Calculated properties

Task: estimate the GFN1-xTB (tight binding) result for bcc W (uniaxial ε_[111] = +1%, ε<sub>⊥</sub> = 0).
Answer: strain energy E<sub>s</sub> 2.647 meV per atom and uniaxial tensile stress (negative in compression) 4.617 GPa

Task: estimate the SCAN+rVV10 result for B<sub>4</sub>PAs<sub>2</sub>Sb in #25 (under biaxial strain of +1% in the (100) plane).
Answer: strain energy E<sub>s</sub> 2.905 meV per atom and mean in-plane stress σ<sub>∥</sub> (positive = tensile) 3.477 GPa

Q: What does PBEsol give for WN2 in P-6m2 (-2.4% biaxial strain in the (10-10) plane)?
A: The strain energy E<sub>s</sub> is 31.85 meV per atom and the mean in-plane stress σ<sub>∥</sub> (positive = tensile) is -23.28 GPa.

Q: What does r²SCAN+rVV10 give for BN in #42 (applied [100]–[010] shear of +3%)?
A: The strain energy E<sub>s</sub> is 0.299 meV per atom and the τ is 0.359 GPa.

Q: What does HSE06 give for CuIn in P63/mmc (-3% uniaxial strain along [1-100]) (remark: doubtful: the k-mesh, or the interpolation on it, may be too coarse)?
A: The strain energy E<sub>s</sub> is 2.969 meV per atom and the uniaxial tensile stress (negative in compression) is -0.172 GPa.

Q: What does r²SCAN+D3(BJ) give for YAlO<sub>3</sub> in #62 (+1.2% uniaxial deformation along [100])?
A: The strain energy E<sub>s</sub> is 1.116 meV per atom and the uniaxial tensile stress (negative in compression) is 2.945 GPa.

Q: What does PET-OMAD-S (machine-learned potential) give for ZnAlAsSe in #160 (under biaxial strain of -1.5% in the (0001) plane, other dimensions fixed)?
A: The strain energy E<sub>s</sub> is 5.221 meV per atom and the mean in-plane stress σ<sub>∥</sub> (positive = tensile) is -2.547 GPa.

Q: What does PET-OMat-S (machine-learned potential) give for chalcopyrite MgSiN<sub>2</sub> (+3% uniaxial deformation along [110])?
A: The strain energy E<sub>s</sub> is 5.831 meV per atom and the uniaxial tensile stress (negative in compression) is 5.636 GPa.

Task: estimate the r2SCAN result for YSc<sub>2</sub>InN<sub>4</sub> in #99 (under biaxial strain of +1.5% in the (001) plane).
Answer: strain energy E<sub>s</sub> 5.708 meV per atom and mean in-plane stress σ<sub>∥</sub> (positive = tensile) 4.952 GPa

Task: estimate the LDA result for α-BeO (under biaxial strain of -2% in the (10-10) plane).
Answer: strain energy E<sub>s</sub> 8.984 meV per atom and mean in-plane stress σ<sub>∥</sub> (positive = tensile) -11.09 GPa

Task: estimate the r2SCAN result for MgCd2Zn4O7 in Cm (-1% biaxial strain in the (001) plane).
Answer: strain energy E<sub>s</sub> 1.651 meV per atom and mean in-plane stress σ<sub>∥</sub> (positive = tensile) -2.532 GPa

Q: What does r2SCAN give for CaTi2O4-type MgAl<sub>2</sub>O<sub>4</sub> (-0.5% uniaxial deformation along [001])?
A: The strain energy E<sub>s</sub> is 0.253 meV per atom and the uniaxial tensile stress (negative in compression) is -1.910 GPa.

Q: What does r2SCAN give for BaSiF<sub>6</sub> in #225 (under biaxial strain of +1.5% in the (001) plane)?
A: The strain energy E<sub>s</sub> is 3.342 meV per atom and the mean in-plane stress σ<sub>∥</sub> (positive = tensile) is 1.720 GPa.

Task: estimate the PBEsol result for MgZnO2 in P4/nmm (-2% biaxial strain in the (001) plane).
Answer: strain energy E<sub>s</sub> 7.894 meV per atom and mean in-plane stress σ<sub>∥</sub> (positive = tensile) -6.364 GPa

Task: estimate the PET-OMat-S (machine-learned potential) result for Ga<sub>5</sub>P<sub>3</sub>Sb<sub>2</sub> in #160 (under biaxial strain of +3% in the (11-20) plane, other dimensions fixed).
Answer: strain energy E<sub>s</sub> 18.47 meV per atom and mean in-plane stress σ<sub>∥</sub> (positive = tensile) 3.757 GPa

Task: estimate the optPBE-vdW result for Be<sub>2</sub>CdZn<sub>3</sub>Te<sub>6</sub> in #156 (applied [1-100]–[11-20] shear of +4.5%).
Answer: strain energy E<sub>s</sub> 4.236 meV per atom and τ 1.049 GPa